DFT results

crystal, system, functional, remark, "built-in potential difference at zero D field (electron SBH, top minus bottom) [V]"
wurtzite-phase Al₀.₆₇Sc₀.₃₃N(0001) layer between two molybdenum (110) contacts held at the same potential, "8 cation planes thick, ordered alloy with zigzag chains of the rarer cation, bcc Mo strained to fit the film, abrupt single-domain model, with Nb in place of the metal of the electrode's first plane at its top interface", LDA on r2SCAN+rVV10 geometries, "not checked against measurements; such voltages were far off in lab checks, mostly with the wrong sign", -0.20